compound & case & functional & remark & built-in voltage (top electron barrier minus bottom, at zero displacement field) [V] \\
\hline
short-circuited Mo(110)/Pca2_1-ZrO2(001)/Mo(110) heterostructure & 8 cation planes thick, bcc Mo strained to fit the film, abrupt single-domain model, polarization counted from cubic fluorite, with 1/2 H added for each outermost cation at its top interface & RPBE on r2SCAN+rVV10 geometries & not checked against measurements; such voltages were far off in lab checks, mostly with the wrong sign & 0.03 \\